First-principles data

Calculations on Zn5Ag [P4/mmm, no. 123] with HSE06 yield an energy of formation of 0.00 eV per atom.